Simulation summary

DD-PBE0 on HSE06 geometries predicts that Be on Ga's site next to Li on Ga's site in beta-Ga2O3 in C2/m (charge 0, spin 1/2, on the Ga site with 4 O at a mean 1.84 Å and the Ga site with 4 O at a mean 1.84 Å, about C1 symmetry, nucleus: Be with 3 O at 1.61 to 1.65 Å, part of the defect, 3.09 Å from the atom with the most spin) has an A_iso(⁹Be) of 1.88 MHz, an axial component b of the beryllium-9 hyperfine tensor (A∥ = A_iso + 2b) of -0.70 MHz, a ⁹Be nuclear quadrupolar coupling constant C_Q of 1.70 MHz and a net spin within the atom's Voronoi cell of -0.003 electrons.
HSE06 gives a pair made of Be at the Al position and Ti at the Al position (BeAl–TiAl) in aluminum nitride (charge -1, spin 1/2, about Cs symmetry, nucleus: Be with 4 N at 1.81 to 1.88 Å, part of the defect, 2.86 Å from the atom with the most spin) an A_iso(⁹Be) of 0.28 MHz, an axial component b of the beryllium-9 hyperfine tensor (A∥ = A_iso + 2b) of -0.44 MHz, a ⁹Be nuclear quadrupolar coupling constant C_Q of -0.27 MHz, a quadrupolar asymmetry parameter η_Q of 0.54 and a net spin within the atom's Voronoi cell of 0.002 electrons.
PBEsol on HSE06 geometries gives Be on B's site next to C on B's site in h-BN in P63/mmc (at the measured lattice, charge -1, spin 1/2, about Cs symmetry, nucleus: Be with 3 N at 1.55 to 1.56 Å, part of the defect, 2.53 Å from the atom with the most spin) an A_iso(⁹Be) of 0.00 MHz, an axial component b of the beryllium-9 hyperfine tensor (A∥ = A_iso + 2b) of -0.19 MHz, a ⁹Be nuclear quadrupolar coupling constant C_Q of 2.34 MHz and a net spin within the atom's Voronoi cell of 0.012 electrons.
HSE06 predicts that a pair made of Be at the Ga position and a F interstitial defect (Be_Ga–Fᵢ) in gallium nitride (charge -1, spin 1/2, about Cs symmetry, nucleus: Be with 1 F at 1.54 Å and 3 N at 1.80 to 1.82 Å, part of the defect, 3.12 Å from the atom with the most spin) has an A_iso(⁹Be) of 0.67 MHz, an axial component b of the beryllium-9 hyperfine tensor (A∥ = A_iso + 2b) of -0.49 MHz, a ⁹Be nuclear quadrupolar coupling constant C_Q of 0.82 MHz, a quadrupolar asymmetry parameter η_Q of 0.20 and a net spin within the atom's Voronoi cell of 0.000 electrons.